Calculated properties

pristine W(110), reaction WOCl4 → WOCl3* + Cl* at a full inhibitor layer of butanethiol (bound by BuSH → C4H9* + S* + ½ H2; 2.7 per nm²), less one molecule per cell,, cell footprint 1.48 nm²
functional: r2SCAN+rVV10
remark: not checked against measurements
ΔE, separated reactants → adsorbed products: -4.29 eV

TiCl$_{4}$/α-Al$_{2}$O$_{3}$(0001) adsorption system, bare surface, undissociated, 0.73 molecules/nm²
functional: RPBE-D3//r2SCAN+rVV10
remark: not checked against measurements; partly dissociated, with a bond stretched by over 18%
E$_{ads}$ (negative for stable adsorption): -3.04 eV

rutile (TiO$_{2}$), Ag$_\text{Ti}$ center, total spin moment of 1 μB in the 0 charge state and 0 μB in the -1 charge state, with a metastable structure in the 0 charge state
functional: HISS
remark: the spin is unsure; depends on the cell's size; such values missed their lab check
relaxation energy in charge state 0, from the equilibrium geometry of charge state -1: 0.91 eV
HR factor, q = 0, starting at the q = -1 geometry: 13
effective mode energy in charge state 0, one-dimensional 0/-1 configuration coordinate: 66 meV
relaxation energy in charge state -1, from the equilibrium geometry of charge state 0: 0.95 eV
HR factor, q = -1, starting at the q = 0 geometry: 13
effective mode energy in charge state -1, one-dimensional 0/-1 configuration coordinate: 68 meV

bare Ru(0001) surface, Cl atom (bonded to Mo, and to 2 Ru of the surface; one of 2 alike) of intact adsorbed MoCl5, coverage 0.99 × 10¹⁴ cm⁻²
functional: r2SCAN ΔSCF on r2SCAN+rVV10 geometries
remark: not checked against measurements
Cl 2p3/2 binding energy shift relative to Cl bonded to H in gas-phase HCl (work function of the adsorbate-free surface added): -3.53 eV
Cl 2p3/2 BE shift, initial-state part (adsorbate-free surface WF added, reference: Cl bonded to H in gas-phase HCl): 0.94 eV
final-state contribution to the Cl 2p3/2 core-level shift relative to Cl bonded to H in gas-phase HCl, with the work function of the adsorbate-free surface added: -4.47 eV